First-principles data

Calculations on rhombohedral HgK2Cs2Sb2 [R-3m] with r²SCAN yield a bulk modulus B of 12 GPa.
Calculations on monoclinic AlTa5 [C2/m] with GGA-PBEsol yield an average volume per atom of 17 Å3/atom.
Calculations on cubic PtLi2H6 [Fm-3m] (uniaxial [110] strain of +2%) with vdW-DF-C09 yield an average volume per atom of 8 Å3/atom.
Calculations on tetragonal Cr4BC [I422] ((001) in-plane biaxial strain of -0.8%) with AM05 yield a DOS near E_F (about ±0.2 eV) of 0.841 states/eV per atom.
With GGA-PBEsol, we obtain for tetragonal MoHf4Si3 [I4/mcm] ((110) in-plane biaxial strain of -0.8%) an average volume per atom of 17 Å3/atom.
With N12, we obtain for AgAl2S4 [P-42m] (+1.5% biaxial strain in the (001) plane) an average volume per atom of 22 Å3/atom.
Calculations on BaVNiAs2 [I-4m2] (spins parallel) with GGA-PBEsol yield a net spin moment of 0.2 μB per atom.
Calculations on tetragonal CoMgC4N4Se4 [I-4] with r²SCAN yield a net spin moment of 0.2 μB per atom.
With r²SCAN, we obtain for tetragonal Pt4Ti3 [I4/mmm] an elastic constant C33 of 307.6 GPa, an elastic constant C44 of 81.39 GPa and a Voigt-Reuss-Hill Poisson ratio ν_VRH of 0.341.
Calculations on monoclinic Sn2CuAu7Ag [Cm] (uniaxial [100] strain of -0.75%) with HSEsol yield a calculated electronic band gap of 0.0 eV.
Calculations on monoclinic WTiSe4 [P2/m] (in the unit cell of HfWSe4) with rVV10 yield a DOS near E_F (about ±0.2 eV) of 0.721 states/eV per atom, a G_VRH of 22.05 GPa, a VRH Young's modulus of 53.21 GPa and a Voigt-Reuss-Hill Poisson ratio ν_VRH of 0.207.
Calculations on TaNi6Sb [P4/mmm] with HSE yield a calculated electronic band gap of 0.0 eV.
With DFT-LDA, we obtain for NiAs-type MgTe [P6_3/mmc] (uniaxial [1-100] strain of -1%) an effective mass of electrons of 0.26 m_0.
Calculations on orthorhombic CrTi2CN2 [Fmm2] (at 8 GPa) with GGA-PBEsol yield a DOS near E_F (about ±0.4 eV) of 0.346 states/eV per atom and a maximum spin magnetic moment on a single atom of 1.789 μ_B.
With HSE, we obtain for RuPtAgAl [F-43m] (remark: doubtful; without LO-TO splitting) a highest optical phonon frequency at Γ of 218 1/cm.
Calculations on cubic Hf4BP3 [Pm-3m] with GGA-PBEsol yield a Voigt-Reuss-Hill Poisson ratio ν_VRH of 0.255, a longitudinal wave speed c_L in a polycrystal of 5.341 km/s, a transverse sound velocity v_t of the polycrystalline aggregate of 3.064 km/s and a θ_D from elastic constants of 397.8 K.
With GFN1-xTB (tight binding), we obtain for tetragonal Al5As4Bi [I-4] a bulk modulus B of 54 GPa.
With DSH, we obtain for cubic AlLiK2H6 a calculated minimum vertical band gap of 5.170 eV and a median of the optical transition energies of 8.999 eV.
With rev-vdW-DF2, we obtain for Sr2SI2 [P-3m1] an E_form of -2.1 eV/atom.
Calculations on trigonal Ni2Co5Si2Ge2 [P3m1] with MACE-MPA-0 (machine-learned potential) yield an elastic constant C44 of 52.15 GPa, a Voigt-Reuss-Hill Poisson ratio ν_VRH of 0.351, a longitudinal wave speed c_L in a polycrystal of 5.774 km/s, a transverse sound velocity v_t of the polycrystalline aggregate of 2.763 km/s and a θ_D from elastic constants of 405.9 K.
Calculations on VAl8 [I4/mmm] with r²SCAN yield a net spin moment of 0.2 μB per atom.
With HSEsol, we obtain for trigonal Co2Ag2In3Sb3 [P3m1] (in the unit cell of In3Cu2Co2Sb3) a DOS near E_F (about ±0.2 eV) of 0.295 states/eV per atom.
Calculations on orthorhombic AuKS2 [Cmcm] with r²SCAN yield a hole effective mass m_h* harmonically averaged over directions of 1.232 m_0.
Calculations on K5AgO2Se [P4/mmm] (-2% uniaxial strain along [001]) with HSE yield a lattice parameter a of 5.310 Å, a unit-cell edge length c of 9.083 Å, a theoretical density of 2.687 g/cm^3, a mean nearest-neighbour (NN) spacing of 2.522 Å, a shortest O–X distance (X in the first shell) of 1.998 Å and a first-shell O bond distance (max.) of 1.998 Å.